{"formula": "KLiMgO₂", "sg": "C2/m", "xc": "GGA-PBEsol", "shear modulus (Hill average) [GPa]": 30.22, "Young's modulus (Hill average) [GPa]": 77.42, "Poisson's ratio (Hill average)": 0.281, "longitudinal speed of sound in a polycrystal [km/s]": 6.139, "transverse speed of sound in a polycrystal [km/s]": 3.387}
{"formula": "CsK₃Ag₂As₂", "sg": "Pm", "xc": "r²SCAN", "remark": "doubtful", "hole mass (harmonic mean over directions) [m_e]": 3.716}
{"formula": "MnFe2Hf3Sb6", "sg": "P-31m", "xc": "PBEsol+SOC", "density of states within about 0.4 eV of the Fermi level [states/eV per atom]": 0.705}
{"formula": "iron palladium", "sg": "I4₁/amd", "case": "under biaxial strain of +0.5% in the (001) plane", "xc": "OFR2", "density of states within about 0.2 eV of the Fermi level [states/eV per atom]": 0.927, "mean Fermi velocity [10⁵ m/s]": 3.077, "spin polarisation near the Fermi level [%]": -71.30, "largest spin moment on one atom [μB]": 2.992, "energy relative to the unstrained cell [meV/atom]": 0.345, "mean in-plane stress, positive in tension [GPa]": 1.109, "expt.": "unstrained FePd (P4/mmm): ordered moment 2.9 μB (for Fe, neutron diffraction)"}